Computed values

Ru1 V15 (Pm$\bar{3}$m, #221), neutral vacancy on the vanadium sublattice (v$_{V}$) (site 4 of 4), 32-atom cell by HISS -> electronic density of states near the Fermi level (within about 0.4 eV) 0.967 states/eV per atom
Ru1 Sb2 Y6 (P$\bar{6}$2m, #189) by WC (remark: doubtful: it includes the strain energy of another functional's geometry) -> E$_{form}$ -0.7 eV/atom
O6 Pb1 Sn1 Sr2 (P2$_{1}$/c, #14) by DFT (PBEsol) -> V/N 14 Å³ per atom
Mn3 Pd12 Sb1 (P4/mmm, #123), neutral Sb-on-Mn antisite (Sb$_{Mn}$) (site 2 of 2), 32-atom cell, from the pure elements by r2SCAN+rVV10 (remark: doubtful: it includes the strain energy of another functional's geometry) -> E$_{f}$ -0.3 eV